{"formula": "[Ru(C2H3N3)(H2O)5]²⁺(aq) ⇌ [Ru(C2H2N3)(H2O)5]⁺(aq) + H⁺(aq)", "case": "ligand, in any protonation state: 1,2,4-triazole", "xc": "DLPNO-CCSD(T)/CBS//B3LYP-D4 plus ωB97M-V/SMD solvation with no outer waters and a literature proton hydration energy", "remark": "the same calculation in ωB97M-V/SMD missed its lab check; the method's mean absolute error on like measurements is 4.4 log units", "−log₁₀ Ka (T = 25 °C)": 6.3}
{"formula": "gas-phase reaction AlH2(CH3CH(CH3)O) → AlH2(CH3) + CH3CHO", "xc": "r2SCAN+rVV10//PBE0-D3(BJ)", "remark": "not checked against measurements", "molar enthalpy of reaction at 298 K [kJ/mol]": 179.7}
{"formula": "otherwise H-covered Si(001)-2×1", "case": "band of the antisymmetric C-H stretch of CH3 bonded to Ge (2 modes per cell) at the reacting site after the step SiH3CH3(g) → SiH3* + CH3* (at the two atoms of one dimer (bare Ge and bare Ge)), 2.4 nm² cell", "xc": "PBEsol", "remark": "not checked against measurements; the product may have lower forms", "integrated IR absorption intensity per cell, polarised along the surface normal [km/mol]": 0.0}
{"formula": "aminated monoclinic HfO2(001) (3.8 bridging NH2/nm², 3.8 bridging OH/nm²) after adsorption of 1.9 HCl/nm²", "case": "simulation cell with a 1.05 nm² cross-section parallel to the surface", "xc": "r2SCAN+rVV10", "remark": "a rebuilt layer, which a real surface needn't reach; from a provisional projection; the starting surface has a lower form", "mean ICOHP of the intact back bonds to N, O before the modification (surface Hf bonded to 1 Cl of the added atoms) [eV]": -4.70, "mean ICOHP of the intact back bonds to N, O after the modification (surface Hf bonded to 1 Cl of the added atoms) [eV]": -4.55}
{"formula": "gaseous YCl2(NCO)⁺", "case": "doublet, cation of: dichloro(isocyanato)yttrium", "xc": "ωB97X-D3(BJ)", "highest Cl Hirshfeld spin population": 0.31, "Hirshfeld spin population on the isocyanato ligand": 0.69}
{"formula": "amorphous InGaZnO4 surface at a coverage of 6.9 OH per nm²", "case": "F atom (in F6Mo; bonded to Mo; one of 3 alike) of reacted MoF6 (turned into F6MoO (with O from the slab, on In and Zn)), at a coverage of 0.86/nm²", "xc": "PBEsol ΔSCF on r2SCAN+rVV10 geometries", "remark": "its lab check passed, but had no case like this; one small patch, and a learned potential made the glass; the surface is metastable, as it has a lower form; other products may be lower; less sure, as electrons probably drifted into a level that the hole pulls down", "F 1s binding energy (referenced to the vacuum level of the adsorbate-free surface, calibrated to one measured line) [eV]": 689.82}
{"formula": "cubic diamond (carbon)", "case": "point defect Cl(C), defect density 1e20 cm-3, -1 charge state, 2 unpaired spins, electron-phonon scattering not included", "xc": "PBEsol (partly with r2SCAN force constants) + T-matrix and Boltzmann transport", "remark": "the same calculation in r2SCAN missed its lab check on dopants that give free carriers; leaves out scattering by the defect's spin or reorientation; from a small supercell, whose images affect the defect strongly; the force constants are rough", "average phonon-defect scattering rate at 4 THz due to force-constant changes only [ns⁻¹]": 0.66, "average phonon-defect scattering rate at 6 THz due to force-constant changes only [ns⁻¹]": 4.0, "average phonon-defect scattering rate at 8 THz due to force-constant changes only [ns⁻¹]": 19, "average phonon-defect scattering rate at 12 THz due to force-constant changes only [ns⁻¹]": 250, "average phonon-defect scattering rate at 16 THz due to force-constant changes only [ns⁻¹]": 170, "average phonon-defect scattering rate at 24 THz due to force-constant changes only [ns⁻¹]": 150}
{"formula": "isolated system of one neutral aluminum atom and one neutral hafnium atom", "case": "lowest-energy state found, separate α and β spatial orbitals", "xc": "scalar-relativistic CCSD(T)", "remark": "unlike r2SCAN's", "net number of unpaired spins at a separation of 0.6 Å": 1, "net number of unpaired spins at a separation of 1.1 Å": 1}
{"formula": "α-AlF3(01-12) plus one AlF3 unit", "case": "ligand transfer F* + SiCl4 → Cl* + SiFCl3, which hands Cl to the added Al atom (originally bonded to 5 F; already with 2 Cl in place of as many F), simulation cell with a 1.92 nm² cross-section parallel to the surface", "xc": "ωB97M-V//r2SCAN+rVV10", "remark": "not checked against measurements", "E_ads of the reactant prior to reaction (more negative = stronger binding) [eV]": -0.70}
{"formula": "rutile tin(IV) oxide", "sg": "P4_2/mnm", "case": "point defect Mn(Sn), ground-state structure at each charge state q", "xc": "r²SCAN", "remark": "one charge would lose its carrier to a band; not checked against measurements", "acceptor ionization energy (0/-) [eV]": 2.14, "pressure coefficient of the (0/-1) transition level relative to the valence band maximum [meV/GPa]": 40, "d[EC − ε(0/-1)]/dP [meV/GPa]": 13}
{"formula": "sublimation Ga2(C6H14NO)2(tBu)4(s) → Ga2(C6H14NO)2(tBu)4(g) (C6H14NO has SMILES CC(C)(C)NCC[O-])", "case": "molecular solid, P21/c, 2 f.u. per primitive cell", "xc": "r2SCAN-D4//rev-vdW-DF2", "remark": "the same calculation in rev-vdW-DF2 missed its lab check on differences between like compounds", "electronic sublimation energy (no vibrational corrections) [kJ/mol]": 143.1, "ΔH_sub(298 K) estimated as ΔE_static − 2RT [kJ/mol]": 138.2, "van der Waals (D4) contribution to the static-lattice sublimation energy [kJ/mol]": 101.9}
{"formula": "the reaction CuO(Me-amd)* → Cu(Me-amd)* + O* on Cu(111)", "case": "Me-amd: N,N'-dimethylacetamidinate", "xc": "RPBE//rev-vdW-DF2", "remark": "this method puts whole depositions too far uphill", "reaction energy relative to isolated adsorbed species, without coadsorbate interactions [eV]": 0.58}